Computed values

When OsSi (Pm-3m) is calculated with RPBE on rescaled r2SCAN geometries (remark: not checked against measurements), the bulk ballistic G/A along [011] (T = 300 K) is 0.481 ×10¹⁵ S/m².
We ran PBEsol + non-self-consistent spin-orbit coupling on rescaled r2SCAN geometries on TaC (Fm-3m) (remark: not checked against measurements) and found that its bulk ballistic G/A along [001] (T = 300 K) is 0.948 ×10¹⁵ S/m².
When ScAl (Pm-3m) is calculated with PBEsol on rescaled r2SCAN geometries (remark: not checked against measurements), the bulk ballistic G/A along [100] (T = 300 K) is 0.372 ×10¹⁵ S/m².
When Ti (P63/mmc) is calculated with RPBE on rescaled r2SCAN geometries (remark: not checked against measurements), the bulk ballistic G/A along [1-100] (T = 300 K) is 0.601 ×10¹⁵ S/m².
When TaN (Fm-3m) is calculated with PBEsol + non-self-consistent spin-orbit coupling on rescaled r2SCAN geometries (remark: not checked against measurements), the bulk ballistic G/A along [111] (T = 300 K) is 1.61 ×10¹⁵ S/m².
We ran RPBE on rescaled PBEsol geometries on Ni (Fm-3m) (remark: not checked against measurements) and found that its bulk ballistic G/A along [111] (T = 300 K) is 1.66 ×10¹⁵ S/m².
We ran PBEsol on rescaled r2SCAN geometries on HfSi2 (Cmcm) (remark: not checked against measurements) and found that its bulk ballistic G/A along [1-10] (T = 300 K) is 0.259 ×10¹⁵ S/m².